Task: estimate the r2SCAN meta-GGA result for ScTi2Ni9 (P4/mmm).
Answer: B_0 194 GPa